At the PBEsol on r2SCAN geometries level, one impact of a neutral 56 eV Ar atom on graphite(0001) slab (incident along the normal, aimed at a point 0.1 Å from the highest C atom, on a line that passes 0.10 Å from C at the top and 1.36 Å from C at the top, slab at 0 K, at the moment of the greatest force on the projectile) (remark: not checked against measurements; one trajectory, not a mean) shows a potential energy (relative to the slab at rest and the projectile far away) of 22.82 eV.

At the RPBE on r2SCAN geometries level, one impact of a neutral 15 eV Ar atom on Si(100)-(2×1):Cl with one Cl per dimer Si atom (incident along the normal, aimed at a point 0.1 Å from the middle of the widest gap between the top atoms, on a line that passes 1.90 Å from Si 1.2 Å below the top and 0.15 Å from Si 2.5 Å below the top, slab at 0 K, at the moment of the greatest force on the projectile) (remark: not checked against measurements; one trajectory, not a mean) shows a potential energy (relative to the slab at rest and the projectile far away) of 9.86 eV.